Computed values

- In3GaSe3S (P3m1), neutral H interstitial, 32-atom cell: PBE+D3(BJ) displacement d_max of the most displaced host atom 0.667 Å
- Ruddlesden-Popper Rb2CdCl4, neutral native cadmium interstitial, 35-atom cell: PBEsol displacement d_max of the most displaced host atom 0.562 Å
- alpha-Ga2O3 (R-3c, #167), neutral lithium at an interstitial site, 40-atom cell: r2SCAN displacement d_max of the most displaced host atom 0.273 Å
- CSi7 (Amm2), neutral Si vacancy (site 3 of 5), 32-atom cell: PBEsol displacement d_max of the most displaced host atom 0.596 Å
- SnSi3 (C2, #5), neutral native tin interstitial, 32-atom cell: r2SCAN displacement d_max of the most displaced host atom 3.093 Å
- CoPtSi2 (Pmn21, #31), neutral hydrogen at an interstitial site, 32-atom cell: PBEsol displacement d_max of the most displaced host atom 0.144 Å
- Ge3Si (C2/m, #12), neutral native germanium interstitial, under +1% of biaxial strain in the (11-20) plane, 32-atom cell: LDA displacement d_max of the most displaced host atom 2.408 Å
- Mo2S3Se (P3m1, #156), neutral native sulfur interstitial, 24-atom cell: PBE+D3(BJ) displacement d_max of the most displaced host atom 0.997 Å
- alpha-Sr2VO4 (I4/mmm), neutral V interstitial, 35-atom cell: PBEsol displacement d_max of the most displaced host atom 0.370 Å
- C15 ScCo2, neutral hydrogen at an interstitial site, 24-atom cell: PBE displacement d_max of the most displaced host atom 0.083 Å
- Hf2ZrTiO8 (Cmm2, #35), neutral lithium at an interstitial site, 24-atom cell: PBE displacement d_max of the most displaced host atom 0.163 Å
- TaNbP2 (Cm, #8), neutral krypton at an interstitial site, 36-atom cell: r2SCAN displacement d_max of the most displaced host atom 1.785 Å
- ZrTi3Mo4Si8 (C2, #5), neutral carbon at an interstitial site, 32-atom cell: PBEsol displacement d_max of the most displaced host atom 0.221 Å
- VNbO4 (P-421m), neutral H interstitial, 24-atom cell: PBEsol displacement d_max of the most displaced host atom 0.290 Å
- BeCd3Zn2S6 (P3m1, #156), neutral zinc-on-cadmium antisite defect (site 2 of 3), 36-atom cell: r2SCAN (remark: doubtful: the cells may differ in a second way, such as a distortion that only some of them made, so their differences needn't come from the stated change) displacement d_max of the most displaced host atom 0.391 Å
- HfWO5 (Pmma, #51), neutral native oxygen interstitial, 28-atom cell: PBE displacement d_max of the most displaced host atom 0.372 Å
- AlIn3O6 (R3, #146), neutral hydrogen at an interstitial site, 40-atom cell: PBE displacement d_max of the most displaced host atom 0.232 Å
- Hf3Ge2 (P4/mbm, #127), neutral native hafnium interstitial, 40-atom cell: r2SCAN displacement d_max of the most displaced host atom 0.740 Å
- Ag3In (Cmmm, #65), neutral native silver interstitial, under +0.5% of biaxial strain in the (110) plane, 32-atom cell: PBEsol displacement d_max of the most displaced host atom 1.227 Å
- MgCdZnO3 (Cm), neutral Zn interstitial, 36-atom cell: PBEsol displacement d_max of the most displaced host atom 0.340 Å
- InGaZnO4 (R3m, #160), neutral native gallium interstitial, 28-atom cell: r2SCAN displacement d_max of the most displaced host atom 1.281 Å
- Pb2SnTiO6 (P4mm, #99), neutral lithium at an interstitial site, 30-atom cell: PBEsol displacement d_max of the most displaced host atom 0.568 Å
- RuGe (Pm-3m, #221), neutral boron at an interstitial site, 32-atom cell: PBE displacement d_max of the most displaced host atom 0.429 Å
- PdTaNbS6 (Cm), neutral Nb interstitial, 27-atom cell: PBE+D3(BJ) displacement d_max of the most displaced host atom 0.126 Å